crystal  system  method  remark  log₁₀(k_−1/s⁻¹), reverse step, per site with θ = 1 for each reacting adsorbate, T = 300 °C  decadic logarithm of the reactive sticking coefficient at 300 °C in the absence of blocking by the layer
reaction Mo((CH3)3CN)2(N(CH3)2)2* → Mo((CH3)3CN)(N(CH3)2)2* + (CH3)3CN* on Mo(110) precovered with 9.1 O per nm²  1.75 nm² cell  harmonic transition-state theory on r²SCAN+rVV10//rev-vdW-DF2  the same calculation in rev-vdW-DF2 missed its lab check on clean surfaces' barriers  -13.9  0.0